crystal  system  theory  remark  result
M-phase (P21/c) HfO$_2$ (001) film with 6 layers of metal ions and vacuum on both sides  2×1 cell, bare, 1 Ta on Hf sites and 1 N on O sites per 53 Å² cell, dopants in the middle layers  r²SCAN on r²SCAN+rVV10 geometries  not checked against measurements  Ta substitution energy, monoclinic TaON in, monoclinic HfO$_2$ out 0.536 eV per Ta; magnitude of the dopant-induced change in the vacuum potential step across the slab 0.23 eV
freestanding (001)-oriented ZrO$_2$ thin film 6 cation layers thick, cut from the ferroelectric orthorhombic Pca2_1 phase  polar c axis, 1 × 2 in-plane cell, 2 OH⁻/H⁺ pairs (OH⁻ added to the positive face, H⁺ to the negative face), Ta_Zr and N_O co-doping at 1 and 1 per 53 Å² cell, dopants in the middle layers  LDA on r²SCAN+rVV10 geometries  not checked against measurements  Ta substitution energy, monoclinic TaON in, monoclinic ZrO$_2$ out 0.552 eV per Ta